DFT results

ScTaO4 in Cmc21 by DFT-PBEsol → lattice parameter a 3.718 Å, lattice parameter b 15.69 Å, unit-cell edge length c 5.193 Å, calculated density 6.359 g cm⁻³, average nearest-neighbor distance ⟨dNN⟩ 1.955 Å, minimum first-shell coordination distance d_min of Sc 2.064 Å
CsCl-type cobalt monosilicide by revPBE → volume 11.1 A^3/atom
AlGa5N6 in P-6m2 by RPBE+D3 → electron effective mass 0.21 m_e
GdScSi4 in I-4m2 by MACE-MPA-0 (machine-learned potential) → compression modulus 85 GPa
Au3In2Pb in C2 by DFT-PBE → calculated density 11.91 g cm⁻³, average nearest-neighbor distance ⟨dNN⟩ 2.903 Å, lattice parameter a 9.130 Å, lattice parameter b 5.270 Å, unit-cell edge length c 5.957 Å, ∠(a, c) of the conventional cell 90.09 degrees
InBN2 in P-6m2 by rev-vdW-DF2 (remark: without LO-TO splitting) → highest Γ-point phonon frequency 874 cm-1
WMoN2 in P-6m2 by PET-OMAD-S (machine-learned potential) → volume 9.9 A^3/atom
In3AlP4 in P-4m2 by PET-OMAD-S+D3(BJ) (machine-learned potential) → volume 23.4 A^3/atom
HfWC2 in P4/mmm, on the lattice of HfTiC2 by PW91 → electronic density of states near the Fermi level (within about 0.2 eV) 0.369 states/eV per atom, ⟨vF⟩ 7.440 10⁵ m/s
SnV3Ge4 in P-43m by PBE+rVV10L → electronic density of states near the Fermi level (within about 0.2 eV) 1.042 states/eV per atom, near-EF spin polarization 88.96 %, maximum spin magnetic moment on a single atom 1.014 μB
Cd3F2Br2Cl2 in Fmmm, uniaxial strain ∥ [010]: -1% by PET-OMAD-S+D3(BJ) (machine-learned potential) → energy difference ΔE with respect to the unstrained lattice 0.424 meV atom⁻¹, applied uniaxial stress (σ > 0 for tension) -0.499 GPa
WSiC2 in P3m1, +3% [11-20]/[1-100] shear strain by SevenNet-l3i5 (machine-learned potential) → energy difference ΔE with respect to the unstrained lattice 2.295 meV atom⁻¹, shear component of the stress tensor 2.114 GPa
SnGeSeTe in Pmc21, -2% biaxial strain parallel to (100) by rev-vdW-DF2 → energy difference ΔE with respect to the unstrained lattice 3.612 meV atom⁻¹, half-trace of the in-plane stress tensor (compression negative) -1.065 GPa
ZrTi5N6 in C2/m, -3% biaxial strain in the (001) plane by DFT-PBE → calculated band-gap energy 0.00 eV
hcp Au in P63/mmc by CHGNet 0.3.0 (machine-learned potential) → Voigt–Reuss–Hill shear modulus 6.97 GPa, Hill-averaged Young's modulus 20.49 GPa, second-order elastic constant C11 122.6 GPa, second-order elastic constant C12 107.3 GPa, second-order elastic constant C13 102.0 GPa, second-order elastic constant C33 122.3 GPa; vs observed: Au (fcc, Fm-3m): shear modulus = 28 GPa (polycrystal), Young's modulus = 78.5 GPa
marcasite iron disulfide in Pnnm, +3% biaxial strain parallel to (001) by WC → calculated band-gap energy 0.58 eV